DFT results

With HSE06-D3(BJ)//r2SCAN+rVV10, we obtain for the ligand transfer O* + TiF4 → O-TiF3* + F*, which hands F to a top Sn atom (originally bonded to 5 O) on clean (110) facet of rutile-structured SnO2 (lateral cell area of 1.29 nm²) (remark: not checked against measurements; sensitive to the slab's thickness) an adsorption energy before reaction (negative if bound) of -2.20 eV and a reaction energy referenced to the separated reactants of -2.13 eV.

With r2SCAN+rVV10, we obtain for a surface Ir atom (bonded to 9 Ir, and to O of the adsorbate; level with the adsorbate-free surface's top heavy atom; one of 3 alike) beside intact adsorbed Ir(acac)3 on adsorbate-free Ir(111) (coverage 0.63 × 10¹⁴ cm⁻²) a d_min(Ir–Ir) of 2.62 Å, a longest Ir–Ir bond length of 2.83 Å and an Ir(surface)-O(adsorbate) bond distance of 2.07 Å.

Calculations on the reaction Ni(CH2CHCH2)2* → Ni(CH2CHCH2)(CH2CCH2)* + H* on Ni-terminated δ-Ni2Si(100) (axes b < a < c) precovered with 4.8 I per nm² (1.05 nm² cell) with rev-vdW-DF2 (remark: this method missed its lab check on clean surfaces' barriers; close to its periodic image, so may depend on the cell's size; the barrier may be too high, as the path starts above the reactants' lowest state; the layer rearranges into a higher form than its reference, and a lower one may exist) yield an activation energy from the adsorbed reactant of 1.50 eV.

Calculations on CH2C(O)CHC(C)O adsorbed on the Rh (100) facet with RPBE//rev-vdW-DF2 (remark: the same calculation in rev-vdW-DF2 missed its lab check) yield an E_f [CH4(g)/H2O(g)/H2(g) reference] of 7.45 eV.

With DD-r2SCAN, we obtain for Sb_Hf in ordered Hf0.5Zr0.5O2 in Pc, No. 7 (total spin moment of 1 μB in the -2 charge state and 0 μB in the -3 charge state, with a metastable structure in the -2 charge state) (remark: one charge is never the lowest (negative U); the same atoms are lower as another defect; the host also self-traps holes; such values missed their lab check) a photoluminescence linewidth at 0 K for recombination of a valence-band hole with the defect in charge state -3 of 0.42 eV.

With HISS, we obtain for substitutional iron (Fe_Ga) with additional hydrogen near the a-HfO2/a-InGaZnO4 heterointerface (d_int = 2.9 Å (in a-InGaZnO4, from interface #1)) (remark: one site in one model; the glass itself may hold the carrier; not checked against measurements) a +2/+1 CTL referenced to the VBM of amorphous InGaZnO4 of 0.84 eV and a +1/0 CTL referenced to the VBM of amorphous InGaZnO4 of 3.18 eV.

Calculations on H at an interstitial site in amorphous Sn-Zn oxide (Sn:Zn = 1:2 at. ratio) (mean over samples, Fermi level at the conduction band minimum, against ½H2) with HSE06 (relaxed in HSE06) (remark: a learned potential made the glass; the activation energy is too high, to judge by measurements on In-Ga-Zn oxides) yield an E_f + Em (lowest formation energy, long-range migration barrier), q = +1 of 0.20 eV.

With HSE, we obtain for an O atom (bonded to 3 Si at 1.71 to 1.90 Å; 2.3 Å from the defect's centre; 0.5 Å into the 4H-SiC from the interface) at a Si vacancy (charge +2; 2.2 Å into the 4H-SiC from the interface) in a stack of SiO2/4H-SiC(11-20) interface (remark: one small model of the interface; includes a wider rearrangement of the stack; atoms move off their sites) an IAO atomic charge of oxygen in the electronic ground state of -0.82 e.

Calculations on indium diffusion via vacancies in rhodium aluminide (RhAl) in Pm-3m, No. 221 (substitutional on the Rh site, paired with a Rh vacancy, chemical potentials limited by the elemental phases or spontaneous vacancy formation, competing compounds neglected) with RPBE on r2SCAN geometries (remark: the same calculation in r2SCAN missed its lab check; may not be converged with the cell's size; an upper bound; diffusion in real samples may be far faster) yield a Q with thermal equilibrium vacancies (Rh-rich limit) of 4.39 eV and a Q with thermal equilibrium vacancies (Al-rich limit) of 2.81 eV.

With HSE06 on r2SCAN geometries, we obtain for an O atom (bonded to 2 Ga and 1 Zn; 3.06 Å from the defect) at an O vacancy (charge 0; the missing O was bonded to 1 Ga and 3 Zn; nearest metals Zn at 1.5 Å, Ga at 1.7 Å, Zn at 2.2 Å, Zn at 2.2 Å and Zn at 3.3 Å) in amorphous Ga-Zn oxide (Ga:Zn = 1:2) (remark: such values missed their lab check; a learned potential made the glass) a NQCC C_Q for ¹⁷O of 4.14 MHz.

With r2SCAN with semicore states, we obtain for an O atom (bonded to 2 In and 1 Ga at 1.91 to 2.05 Å) in amorphous In-Ga oxide (In:Ga = 2:1) (defect-free, quenched sample 5) (remark: such values missed their lab check; a learned potential made the glass) a NQCC C_Q for ¹⁷O of 4.30 MHz.

Calculations on an O atom (of a hydroxyl; neighbours Zn at 2.03 Å (which has 5 O), In at 2.23 Å (5 O); H at 0.977 Å; 0.98 Å from the defect) at two interstitial H from a split H2 (charge 0; as one H on metal and a hydroxyl; the metals nearest to either H are Zn at 1.6 Å, Zn at 1.7 Å, Zn at 2.5 Å, Zn at 2.5 Å and In at 2.7 Å) in amorphous In-Zn mixed oxide with a molar In-to-Zn ratio of 1:3 with LAK on r2SCAN geometries (remark: such values missed their lab check; a learned potential made the glass; includes a lasting rearrangement of the glass) yield a NQCC C_Q for ¹⁷O of -6.03 MHz and an electric field gradient asymmetry parameter of 0.28.